Calculations on Zr₄Ta₂NbVGe₄ (C2/m) with r²SCAN yield a volume per atom of 18 Å³/atom.
Calculations on BeMg2TeSeS (Cm) with PET-OMAD-S (machine-learned potential) yield a volume per atom of 24 Å³/atom.
With r²SCAN, we obtain for YGa₃As₄ (Pmm2) a volume per atom of 25 Å³/atom.
With PBEsol, we obtain for Hf₂FeCu (Fm-3m) a volume per atom of 16 Å³/atom.
With PBEsol, we obtain for Ba4AgIn (P4/mmm) a volume per atom of 43 Å³/atom.
Calculations on URuGa (P-62m) with MACE-MPA-0 (machine-learned potential) yield a volume per atom of 18 Å³/atom.
Calculations on Co₂Ni₄CuPt₃ (C2) with PBEsol yield a volume per atom of 12 Å³/atom.
Calculations on YZrN2 (P4/mmm) with PBEsol yield a volume per atom of 13 Å³/atom.
With r²SCAN, we obtain for Zr4Cu4SiGe3As4 (I-42m) a volume per atom of 17 Å³/atom.
Calculations on Na₈Mo₂N₄S₃O (P1) with PET-MAD-S 1.6 (machine-learned potential) yield a volume per atom of 19 Å³/atom.
Calculations on Fe₂Ni₅ (R-3m) with EAM (force field) yield a volume per atom of 11 Å³/atom.
With r²SCAN+D3(BJ), we obtain for In₂Sb₂Se₃Te₃ (C2/m) a volume per atom of 29 Å³/atom.
Calculations on CsBr3 (Pnma) with PBEsol yield a volume per atom of 38 Å³/atom.
With r²SCAN, we obtain for Hf₂RuGe₂ (P4/mbm) a volume per atom of 17 Å³/atom.
Calculations on HfZrMnSi₂ (C2/m) with PET-OMat-S (machine-learned potential) yield a volume per atom of 16 Å³/atom.
With PBEsol, we obtain for SrAuAg (Pnma) a volume per atom of 24 Å³/atom.
Calculations on Ra2Sn (Fm-3m) with r²SCAN+SOC yield a volume per atom of 54 Å³/atom.
With PET-OMat-S (machine-learned potential), we obtain for V₃Mo₂Pd (P4/mmm) a volume per atom of 15 Å³/atom.
With SevenNet-l3i5 (machine-learned potential), we obtain for Pb₄SeS₂ (C2/m) a volume per atom of 30 Å³/atom.
Calculations on ScTe₃ (P2₁/m) with rev-vdW-DF2 yield a volume per atom of 28 Å³/atom.
With r²SCAN, we obtain for DyAgPb (P63mc) a volume per atom of 25 Å³/atom.
With PET-MAD-S 1.6 (machine-learned potential), we obtain for AlB3PSb3 (Pm) (remark: doubtful: it relaxed to a cell whose proportions differ from the given one's by over 8%) a volume per atom of 19 Å³/atom.
Calculations on Li4Ga4S4TeSe3 (P1) with r²SCAN yield a volume per atom of 22 Å³/atom.
With PET-OMat-S (machine-learned potential), we obtain for LaAuSi (P-6m2) a volume per atom of 23 Å³/atom.